Compound	Space group	Case	Method	Remark	Result
In₅GaN₆	#146	-	GFN1-xTB (tight binding)	-	bulk modulus 80 GPa
PtNi3GeSi3	Pm	at 9 GPa	PET-OMat-S (machine-learned potential)	-	volume 13 Å³ per atom
ordered WS₁.₅Se₀.₅	#8	under 3 GPa	PBE0@PBE	-	calculated band gap 1.8 eV
ordered Sc₀.₅In₀.₅N	#12	+2.25% (001) biaxial strain	MACE-MPA-0 (machine-learned potential)	-	energy relative to the unstrained cell 13.66 meV/atom; mean in-plane stress, positive in tension 7.625 GPa
Ga₂NAs	#156	-1.2% (0001) biaxial strain	MACE-MPA-0+D3(BJ) (machine-learned potential)	-	volume 16 Å³ per atom
ordered RbCsSe₁.₅S₁.₅	#8	-	PET-MAD-S 1.6 (machine-learned potential)	without LO-TO splitting	highest zone-center phonon 447 cm⁻¹
ordered In₀.₂₅Ga₀.₇₅S	#156	+2% (0001) biaxial strain	rev-vdW-DF2	-	hole mass (harmonic mean over directions) 0.292 m_e; energy relative to the unstrained cell 6.017 meV/atom; mean in-plane stress, positive in tension 2.170 GPa
AgCu₂Sn	#38	-0.75% (100) biaxial strain	PET-MAD-S 1.6 (machine-learned potential)	-	volume 16 Å³ per atom
PtCuAl₂	#8	-	WC	-	density of states within about 0.2 eV of the Fermi level 0.262 states/eV per atom; mean Fermi velocity 7.760 10⁵ m/s
Y₃Sc₂InN₆	#10	uniaxially strained by -0.75% along [100]	PET-OMat-S+D3(BJ) (machine-learned potential)	-	volume 13 Å³ per atom
MnCrTi₂	#225	-	LDA	-	density of states within about 0.2 eV of the Fermi level 1.591 states/eV per atom; mean Fermi velocity 3.398 10⁵ m/s; shear modulus (Hill average) 36.71 GPa; Young's modulus (Hill average) 103.7 GPa; elastic constant C11 297.6 GPa; elastic constant C12 148.0 GPa
ScYO3	R3c	-	SevenNet-l3i5 (machine-learned potential)	-	volume 13 Å³ per atom
LiLuO₂	#166	-	PBE	without LO-TO splitting	highest zone-center phonon 499 cm⁻¹
Pb₄MnS₂Te₃	#12	-	PBEsol	-	volume 28 Å³ per atom
HfTiTe4	Cmmm	-	TPSS	-	density of states within about 0.2 eV of the Fermi level 0.279 states/eV per atom
wurtzite InAs	P63mc	-1% biaxial strain in the (0001) plane	PBEsol	-	strain normal to the (0001) plane 0.581 %